Computed values

At the GGA-PBEsol level, Cl at the Σ17 (530)[001] symmetric tilt grain boundary in bcc W (1.14 solute atoms per nm²) (remark: the same calculation in r2SCAN missed its lab check) shows a solute segregation energy from its most stable site in bulk W to the most favourable segregation site (negative for exothermic segregation) of -2.35 eV.